DFT results

CuTaWO7 (C2/c) by r²SCAN+rVV10 → density 7.61 g/cm³, energy above competing phases 39 meV/atom, cohesive energy 6.24 eV/atom
ScGaTiO5 (Pnma), no spin by r²SCAN+U → density 4.27 g/cm³
monoclinic Co2VO5 (C2/c, no. 15) by r²SCAN+U → density 4.46 g/cm³, energy above competing phases 91 meV/atom
monoclinic BiMnO3 (Pc, no. 7) by r²SCAN+U → density 8.37 g/cm³, energy above competing phases 30 meV/atom, states at Fermi level 0.06 per eV per atom; vs experimental value: BiMnO3 (perovskite): density = 8.43 g/cm³ (from unit-cell volume)
monoclinic K2SrTc2O5F2 (P2_1/m, no. 11) by r2SCAN meta-GGA → density 4.42 g/cm³, energy above competing phases 63 meV/atom, cohesive energy 5.01 eV/atom
trigonal ScNiZn3Bi4 (P3, no. 143) by r²SCAN+rVV10 → density 9.03 g/cm³, energy above competing phases 82 meV/atom, cohesive energy 2.91 eV/atom, states at Fermi level 0.21 per eV per atom
trigonal Mo3N4 (P321, no. 150) by r2SCAN meta-GGA → density 7.66 g/cm³, cohesive energy 5.60 eV/atom, states at Fermi level 0.36 per eV per atom
tetragonal MgAl3O (P4/nmm, no. 129) by r2SCAN meta-GGA → density 2.97 g/cm³, energy above competing phases 35 meV/atom, cohesive energy 4.22 eV/atom, states at Fermi level 0.23 per eV per atom
monoclinic TiSn2O4 (P2_1/c, no. 14), no spin by r²SCAN+rVV10 → density 5.54 g/cm³, cohesive energy 5.55 eV/atom
orthorhombic Ag2Se (Cmcm, no. 63), no spin by r2SCAN meta-GGA → density 7.11 g/cm³, cohesive energy 2.87 eV/atom; vs experimental value: Ag2Se (P212121): density = 8.216 g/cm³ (288 K), cohesive energy = 2.91 eV per atom (heats of formation)
tetragonal Sr2Co2N3 (P-4m2, no. 115) by r2SCAN meta-GGA → density 5.20 g/cm³, cohesive energy 4.38 eV/atom, states at Fermi level 0.242 per eV per atom
monoclinic CoFeSe3 (P2_1/m, no. 11) by r²SCAN+rVV10 → density 6.05 g/cm³, energy above competing phases 73 meV/atom, cohesive energy 3.91 eV/atom, states at Fermi level 0.46 per eV per atom
monoclinic MnFe3In3GaO12 (C2/c, no. 15) by r²SCAN+U → density 6.05 g/cm³, energy above competing phases 46 meV/atom
monoclinic In2GeO2 (P2/m, no. 10) by r2SCAN meta-GGA → density 5.75 g/cm³, energy above competing phases 10 meV/atom, cohesive energy 4.10 eV/atom
W3Re2B4C3 (P3m1) by r2SCAN meta-GGA → density 14.23 g/cm³, energy above competing phases 45 meV/atom, cohesive energy 7.49 eV/atom, states at Fermi level 0.22 per eV per atom
tetragonal Ba2CaMnSe4 (P4/mmm, no. 123) by r2SCAN meta-GGA → density 4.56 g/cm³, energy above competing phases 271 meV/atom, cohesive energy 4.20 eV/atom
monoclinic VCu3P2 (P2_1, no. 4) by r2SCAN meta-GGA → density 6.55 g/cm³, energy above competing phases 59 meV/atom, cohesive energy 4.16 eV/atom, states at Fermi level 0.33 per eV per atom
trigonal Hf3C2N (P-3m1, no. 164) by r2SCAN meta-GGA → density 12.99 g/cm³, energy above competing phases 7 meV/atom, cohesive energy 7.94 eV/atom, states at Fermi level 0.15 per eV per atom
tetragonal SrCuScF6 (P4mm, no. 99) by r2SCAN meta-GGA → density 3.85 g/cm³, energy above competing phases 93 meV/atom, cohesive energy 5.20 eV/atom, states at Fermi level 0.08 per eV per atom
orthorhombic Ga2RuO6 (Pmc2_1, no. 26) by r2SCAN meta-GGA → density 5.48 g/cm³, energy above competing phases 74 meV/atom, cohesive energy 4.71 eV/atom
monoclinic La4CuP4O (Cm, no. 8) by r²SCAN+rVV10 → density 5.39 g/cm³, energy above competing phases 52 meV/atom, cohesive energy 5.66 eV/atom
monoclinic CrSbF10 (P2_1/c, no. 14) by r²SCAN+U+rVV10 → density 3.91 g/cm³, energy above competing phases -19 meV/atom
Mn6Co3Sn7 (R-3m) by r2SCAN meta-GGA → density 7.72 g/cm³, energy above competing phases 140 meV/atom, cohesive energy 3.51 eV/atom, states at Fermi level 0.47 per eV per atom
hexagonal Pd3B (P6_322, no. 182) by r2SCAN meta-GGA → density 10.33 g/cm³, cohesive energy 4.87 eV/atom, states at Fermi level 0.343 per eV per atom; vs experimental value: Pd3B (Pnma): density = 10.925 g/cm³ (X-ray)
orthorhombic AuInGa2O6 (Cmmm, no. 65) by r2SCAN meta-GGA → density 8.12 g/cm³, energy above competing phases 17 meV/atom, cohesive energy 4.39 eV/atom
tetragonal FePd2 (I4/mmm, no. 139) by r2SCAN meta-GGA → density 10.51 g/cm³, energy above competing phases -8 meV/atom, cohesive energy 4.45 eV/atom, states at Fermi level 0.58 per eV per atom
trigonal C3Sb4 (P321, no. 150) by r²SCAN+rVV10 → density 5.42 g/cm³, energy above competing phases 30 meV/atom, cohesive energy 4.87 eV/atom, states at Fermi level 0.07 per eV per atom
Co5Rh6Al5 (Pmma) by GGA-PBEsol → density 8.77 g/cm³, states at Fermi level 0.42 per eV per atom
FeBSe3 (Pmm2) by r²SCAN+rVV10 → density 5.28 g/cm³, energy above competing phases 186 meV/atom, cohesive energy 3.98 eV/atom, states at Fermi level 0.15 per eV per atom
monoclinic Na3Mn2P3 (P2_1/m, no. 11) by r2SCAN meta-GGA → density 2.71 g/cm³, energy above competing phases 150 meV/atom, cohesive energy 2.99 eV/atom, states at Fermi level 0.16 per eV per atom
SnGeO3 (R-3) by r²SCAN+rVV10 → density 5.45 g/cm³, cohesive energy 4.94 eV/atom
triclinic La2WO5 (P-1, no. 2) by r2SCAN meta-GGA → density 7.27 g/cm³, energy above competing phases 126 meV/atom, cohesive energy 6.86 eV/atom